Simulation summary

formula & space group & system & functional & remark & highest-frequency Γ mode without LO–TO splitting [1/cm] \\
\hline
Zr₃TiO₈ & P-43m, cubic & ε_biax = +1.6% in the (001) plane & r2SCAN+D3(BJ)-ATM & without LO-TO splitting & 735 \\